ZrScRh10 (C2/m, monoclinic)
functional: r2SCAN
N(E) within ~0.4 eV of E_F: 1.075 states/eV per atom
frequency of the highest optical mode at Γ in the computed cell: 248.3 cm-1
energy of mixing ΔE_mix (reference states: ZrRh5 and ScRh5, both in space group Cmmm): 1.087 meV atom⁻¹